{"compound": "Ge3 P1 Ta4", "space_group": "C2", "method": "MACE-MPA-0 (machine-learned potential)", "mean atomic volume [A^3/atom]": 17.0}
{"compound": "ZnCdS2", "space_group": "P-4m2", "method": "SevenNet-l3i5 (machine-learned potential)", "enthalpy of mixing ΔH_mix from the F-43m end members ZnS and CdS [meV atom⁻¹]": 14.24}
{"compound": "N2 Ti1 Y1", "space_group": "R-3m", "method": "r2SCAN+SOC", "mean atomic volume [A^3/atom]": 11.7}
{"compound": "As3 B4 P1", "space_group": "P-43m", "method": "PBEsol", "double refraction (ne − no)": 0.000}
{"compound": "C2GeSi7", "space_group": "Imm2", "method": "PBEsol", "bulk modulus K [GPa]": 117}
{"compound": "HgTeSeS", "space_group": "C2/m", "method": "HSE06+D3", "calculated density [g/cm³]": 6.839, "average nearest-neighbor distance ⟨dNN⟩ [Å]": 2.507, "cell parameter a [Å]": 14.20, "b [Å]": 3.884, "lattice constant c [Å]": 7.941, "cell angle beta (conventional cell) [degrees]": 103.1}
{"compound": "Hf3 P4", "space_group": "R-3m", "method": "r2SCAN", "remark": "doubtful", "density of states N(E) averaged over approximately EF ± 0.2 eV [states/eV per atom]": 0.395}
{"compound": "K2Li2SnTe4", "space_group": "Fmm2", "system": "+3.6% biaxial strain in the (001) plane", "method": "PBEsol", "E_strain [meV atom⁻¹]": 9.833, "average in-plane stress (σxx + σyy)/2 (tensile > 0) [GPa]": 1.331}
{"compound": "NaTlI2", "space_group": "R3m", "method": "PBEsol", "mean atomic volume [A^3/atom]": 37.5}
{"compound": "Al1 B1 O4 Zn1", "space_group": "I-4", "system": "(001) in-plane biaxial strain of -0.8%", "method": "r2SCAN+D4", "frequency of the lowest Γ-point optical mode (negative values denote imaginary frequencies) [cm⁻¹]": 189.1, "relative permittivity εr (electronic contribution, averaged over directions)": 2.964, "n_avg (long-wavelength limit, mean over directions)": 1.722, "double refraction (ne − no)": -0.002}
{"compound": "Al2 Ga1 N1 P2", "space_group": "P3m1", "method": "mBJ", "conduction-band effective mass [m₀]": 0.27}
{"compound": "Ga1 Ni4 Sc1", "space_group": "F-43m", "method": "WC", "density of states N(E) averaged over approximately EF ± 0.2 eV [states/eV per atom]": 0.725}